Calculated properties

MgSc4 [I4/mmm] | r²SCAN | μ0M: 0.26 T | Fermi-level spin polarization: 1 %
EuHgSn [P63mc] | r²SCAN | DOS at EF: 0.14 per eV per atom
NiLa3 [Cmcm] | r²SCAN | per-atom electron population of the occupied La(5d) states: 2.3 | band center ε_5d − EF of occupied La states: -1.27 eV | per-atom electron population of the occupied La(4f) states: 0.1 | band center ε_4f − EF of occupied La states: -1.11 eV | per-atom electron population of the occupied Ni(3d) states: 8.8 | band center ε_3d − EF of occupied Ni states: -2.04 eV
Tl4CeU3S12 [Im-3m] | r2SCAN+rVV10 | average partial charge on thallium by Bader partitioning: 0.72 e | average partial charge on cerium by Bader partitioning: 1.95 e | average partial charge on uranium by Bader partitioning: 2.17 e | average partial charge on sulfur by Bader partitioning: -0.95 e
Zn5Au4Cu [P4/mmm] | r²SCAN | λ_dip (reflectance): 420 nm | reflectance at the dip: 62 %
Cr4NiLiSe8 [F-43m] | r²SCAN | DOS at EF: 0.25 per eV per atom
Ni20Nb3B6 [Fm-3m] | r²SCAN | per-atom electron population of the occupied Nb(4d) states: 4.3 | band center ε_4d − EF of occupied Nb states: -3.38 eV | per-atom electron population of the occupied Ni(3d) states: 8.8 | band center ε_3d − EF of occupied Ni states: -2.37 eV | per-atom electron population of the occupied B(2p) states: 2.8 | band center ε_2p − EF of occupied B states: -4.81 eV
Hg2USe2 [C2/m] | r2SCAN+rVV10 | partial DOS of Hg 5d states at EF per eV and Hg atom: 0.005 | partial DOS of U 6d states at EF per eV and U atom: 0.19 | partial DOS of U 5f states at EF per eV and U atom: 1.16 | partial DOS of Se 4p states at EF per eV and Se atom: 0.098
GaNi6Hf [P4/mmm] | r²SCAN | hafnium electric field gradient (Vzz): 3.41 ×10²¹ V/m² | ηQ(Hf): 0.00 | abs(CQ) for Hf: 278 MHz | position of the highest-frequency peak in the hafnium NQR spectrum: 59.5 MHz | gallium electric field gradient (Vzz): -0.20 ×10²¹ V/m² | ηQ(Ga): 0.00
Ga5La10Br4 [I4/mcm] | r2SCAN+rVV10 | colour parameter L*: 77 | a*: -1 | yellowness (b*): 2 | CIELAB chroma: 2
ordered LaTe0.25S0.75 [P6_3/mmc] | r2SCAN+rVV10 | λ_dip (reflectance): 530 nm | reflectance at the dip: 12 %
N3H12Al2P3O12 [C2/c] | r²SCAN | average partial charge on nitrogen by Bader partitioning: -1.20 e | average partial charge on hydrogen by Bader partitioning: 0.51 e | average partial charge on aluminum by Bader partitioning: 2.61 e | average partial charge on phosphorus by Bader partitioning: 3.90 e | average partial charge on oxygen by Bader partitioning: -1.62 e
Y2AuGa [P21/m] | r²SCAN | average Bader volume per Y atom: 16.9 Å^3 | average Bader volume per Au atom: 32.9 Å^3 | average Bader volume per Ga atom: 29.2 Å^3
PdSeF6 [R-3] | r2SCAN shifted to the HSE06 gap | refractive index for 589 nm light polarised normal to the c axis: 2.02 | refractive index along the c axis at 589 nm: 2.08
Ba3PBr2 [Fddd] | r2SCAN+rVV10 | phosphorus electric field gradient (Vzz): 0.57 ×10²¹ V/m² | ηQ(P): 0.13
PuMg2Li3O6 [C2/m] | r2SCAN+U | per-atom electron population of the occupied Pu(6d) states: 1.7 | barycentre of the filled part of the Pu 6d band referenced to the valence band edge Ev: -3.58 eV | per-atom electron population of the occupied Pu(5f) states: 4.7 | barycentre of the filled part of the Pu 5f band referenced to the valence band edge Ev: -1.45 eV | per-atom electron population of the occupied O(2p) states: 5.1 | barycentre of the filled part of the O 2p band referenced to the valence band edge Ev: -2.23 eV
In4PtMg [I4/mcm] | r²SCAN | partial DOS of Pt 5d states at EF per eV and Pt atom: 0.17 | partial DOS of In 5s states at EF per eV and In atom: 0.10 | partial DOS of In 5p states at EF per eV and In atom: 0.36
PtPd2Ni3 [P-1] | r²SCAN | net spin moment: 0.59 μ_B/atom
TlSrVO4 [P212121] | r²SCAN | computed smallest same-k valence-to-conduction gap with SOC: 3.49 eV
AlCuZr [Imm2] | r²SCAN | first-neighbor distance r(Cu–Al): 2.44 Å | first-neighbor distance r(Zr–Cu): 2.88 Å | first-neighbor distance r(Zr–Al): 2.90 Å
Sn2PdCa2 [P4/mbm] | r²SCAN | N(EF) with SOC: 0.24 per eV per atom
In5Ga2Bi4 [P-1] | r2SCAN+rVV10 | C44: 6.0 GPa | C55: 6.3 GPa | C66: 9.0 GPa | C14: 0.2 GPa | C15: -0.8 GPa | C16: 0.2 GPa
Nb4C3N [P2/c] | r²SCAN | nitrogen electric field gradient (Vzz): 0.25 ×10²¹ V/m² | ηQ(N): 0.11 | abs(CQ) for N: 0.125 MHz | position of the highest-frequency peak in the nitrogen NQR spectrum: 0.097 MHz
IrCs2Br4Cl2 [I4/mmm] | r2SCAN+rVV10 | first-neighbor distance r(Ir–Cl): 2.35 Å | first-neighbor distance r(Ir–Br): 2.48 Å | first-neighbor distance r(Cs–Cl): 3.65 Å